rearranged bare (010)-oriented beta-Ga₂O₃ surface that has adsorbed 5.1 × 10¹⁴ HBr molecules/cm², removal of one surface atom as GaBr3(g), A = 1.37 nm² per surface cell by RPBE//r2SCAN+rVV10 (remark: not checked against measurements; a rebuilt layer, which a real surface needn't reach; an upper bound) -> E_removal (easiest site found, any ligands from the surface) 1.57 eV
non-crystalline In–Ga–Zn oxide with [In]:[Ga]:[Zn] = 1:3:2, O atom (bonded to 1 In, 2 Ga and 1 Zn; 3.66 Å from the defect) at interstitial H (charge +1; as a hydroxyl; nearest metals Ga at 2.4 Å, Zn at 2.5 Å, Zn at 2.8 Å, Zn at 2.9 Å and Zn at 2.9 Å) by HSE06 on r2SCAN geometries (remark: such values missed their lab check; a learned potential made the glass) -> nuclear quadrupole coupling constant C_Q of ¹⁷O 3.07 MHz
one Ta atom on free-standing monolayer 1H-MoSe2 with a vacancy of one Mo and all its six Se neighbours, where it lands by r2SCAN+rVV10 -> Bader charge of Ta 1.28 e, atomic moment of tantalum by Hirshfeld analysis 0.01 μ_B, total magnetization 1 μ_B, shortest Ta-Se distance 2.59 Å, shortest Ta-Mo distance 2.96 Å
amorphous Ta2O5 with 4.7 OH per nm², tricarbonyl(trimethylenemethane)ruthenium adsorbed on a full inhibitor layer of (dimethylamino)trimethylsilane (bound by SiMe3(NMe2) + H* → SiC3H9* + C2H7N; 3.9 per nm²), less one molecule per cell,, 1.27 nm² cell, gas at 10 Pa by transition-state theory on r2SCAN+rVV10 (remark: not checked against measurements; one patch of a glass that a learned potential made; the slab has a lower form; with estimated vibrations) -> log10 θ_eq of the intact molecule at 250 °C, neglecting reactions -9.8
amorphous InGaZnO4 (cooled at 270 K/ps), O atom (bonded to 2 In, 1 Ga and 1 Zn at 1.93 to 2.22 Å), defect-free, quenched sample 4 by r2SCAN with semicore states (remark: such values missed their lab check; a learned potential made the glass) -> nuclear quadrupole coupling constant C_Q of ¹⁷O -2.56 MHz
a-SiO₂ (4.1 OH/nm²), bis(ethylbenzene)molybdenum adsorbed on a full inhibitor layer of bis(dimethylamino)dimethylsilane (bound by SiMe2(NMe2)2 + H* → SiC4H12N* + C2H7N; 2.1 per nm²), slab cell with a surface area of 1.45 nm² by r2SCAN+rVV10 (remark: not checked against measurements; one patch of a glass that a learned potential made; the slab has a lower form) -> non-dissociative adsorption energy (negative if bound) -0.73 eV
180° domain wall of (010) orientation in ZrO₂ in its polar orthorhombic Pca2_1 structure, tetragonal motif preserved, 0.5 u.c. polar-layer shift, strains ε_aa = +1.5% and ε_bb = 0% transverse to the polarization by r2SCAN+rVV10 -> mean Zr bond length inside a domain 2.168 Å, mean bond length d_av of Zr in the domain-wall layer 2.206 Å, mean bond length of Zr at the moving wall's transition state 2.174 Å
gas-phase reaction AlCl2(OH) → AlCl(OH) + Cl by a collision-limit estimate on ωB97M-V//PBE0-D3(BJ) (remark: not checked against measurements) -> upper-limit estimate of log10(k_∞ / s⁻¹) at T = 200 °C -37.9, upper-limit estimate of log10(k_∞ / s⁻¹) at T = 300 °C -28.4, upper-limit estimate of log10(k_∞ / s⁻¹) at T = 400 °C -21.7
zinc blende AlAs in F-43m, Siᵢ defect by DD-RSH-CAM (remark: a lower state may be missing; a charge may not be stable; the guest may have taken a host atom's site; this method missed its lab check) -> highest stable defect charge state 4 e
atomic O adsorbed on TiN(111), with a full layer of NH in the places of the next N, surface coverage 1.08 /nm² by vdW-DF2 (remark: an idealized termination; a bond of the surface opens) -> length of the shortest adsorbate-to-surface O-Ti bond 1.67 Å
S at the Σ7 (321)[-111] symmetric tilt grain boundary in fcc Cu, one solute atom per 0.96 nm² by RPBE (remark: the same calculation in r2SCAN missed its lab check) -> segregation energy at the most stable site, relative to a substitutional site in bulk Cu (negative = favorable segregation) -0.91 eV
Mo(110) with one threefold-site O atom per two top-layer Mo atoms (2×1 periodicity), C atom (bonded to 2 H, C and Al; C-C 1.53 Å, C-Al 2.03 Å) of intact adsorbed AlEt3, at a coverage of 0.89/nm² by RPBE ΔSCF on r2SCAN+rVV10 geometries (remark: not checked against measurements; at best metastable, as a reacted form is lower) -> core-level C 1s binding-energy shift (relative to C bonded to 2 H, C and Al in gaseous AlEt3, after adding the adsorbate-free surface's work function) -1.36 eV
gas-phase dissociation MoCl3(NMe2)⁻ → MoCl3⁻ + NMe2 by ωB97M-V//ωB97X-D3(BJ) (remark: not checked against measurements) -> 0 K dissociation energy 2.51 eV
the gas-phase dissociative ionization e⁻ + SnF3 → SnF2⁺ + F + 2 e⁻ by ωB97M-V//ωB97X-D3(BJ) (remark: not checked against measurements) -> thermochemical threshold at 0 K 13.62 eV
gaseous Sc(OH), name: hydroxoscandium by binary-encounter-Bethe (BEB) theory on Hartree-Fock orbitals with an ωB97M-V threshold (remark: not checked against measurements; its ionization threshold is unsure; Hartree-Fock's electronic state may differ from DFT's; spin-contaminated) -> electron-impact ionization rate constant (Maxwellian EEDF, T_e = 2 eV) 2.6e-15 m³/s, electron-impact ionization rate constant (Maxwellian EEDF, T_e = 3 eV) 9.7e-15 m³/s, electron-impact ionization rate constant (Maxwellian EEDF, T_e = 5 eV) 3.1e-14 m³/s, electron-impact ionization rate constant (Maxwellian EEDF, T_e = 10 eV) 8.9e-14 m³/s
the gas-phase dissociative electron attachment e⁻ + Te(SMe)2 → Te(SMe) + SMe⁻ by B2GP-PLYP-D3(BJ)//ωB97X-D3(BJ) (remark: not checked against measurements) -> thermochemical threshold at 0 K 0.38 eV
Al(NMe2)3 adsorbed on bare cubic TaN(100), distorted, molecular adsorbate, areal density 0.65 nm⁻² by rev-vdW-DF2 (remark: the same calculation in r2SCAN+rVV10 missed its lab check; the thin slab distorts; counts from the monomer, though the vapour can be largely dimers; the surface is metastable, as it has a lower form) -> E_slab+ads − E_slab − E_ads,free -3.63 eV
the gas-phase ion-pair formation e⁻ + Cu(acac)(CO) → Cu(CO)⁺ + acac⁻ + e⁻, acac: acetylacetonato by ωB97M-V//ωB97X-D3(BJ) (remark: not checked against measurements) -> thermochemical threshold at 0 K 8.20 eV
single gas-phase pair of neutral V and Mn atoms, unrestricted formalism, lowest electronic state obtained by scalar-relativistic ωB97M-V (remark: unlike r2SCAN's) -> net number of unpaired electrons at 0.5 Å 0.00
gas-phase dissociation Zn(iPr)2⁻ → Zn(iPr) + iPr⁻ by ωB97M-V//ωB97X-D3(BJ) (remark: not checked against measurements; the ion is at best metastable) -> 0 K dissociation energy 2.43 eV
diamond cubic Si in Fd-3m, interstitial Ni, in the lowest form on its migration path by DFT-HSE06 (remark: a rival form or path lies close; the same calculation in r2SCAN missed its lab check) -> Ω_rel at q = 0 4.7 Å^3
gaseous SnO(OH)2, name: dihydroxooxotin by ωB97M-V//ωB97X-D3(BJ) (remark: not checked against measurements; spin-contaminated) -> anion VDE 3.32 eV
B(OEt)3 adsorbed on hydroxylated α-Al2O3(0001), with 15.3 bridging OH per nm², molecular adsorbate, areal density 0.73 nm⁻² by r2SCAN+rVV10 (remark: not checked against measurements) -> E_slab+ads − E_slab − E_ads,free -1.02 eV
P1 Sn3 Zr5 in P6₃/mcm, at the r2SCAN equilibrium geometry by DFT-PBEsol -> ρλ along the a axis at constant λ 33.1 ×10⁻¹⁶ Ω m², product of bulk resistivity and electron mean free path for current along c, with constant mean free path 16.7 ×10⁻¹⁶ Ω m², resistivity times electron mean free path (same λ for all states, from the directional mean of the conductivity) 25.0 ×10⁻¹⁶ Ω m²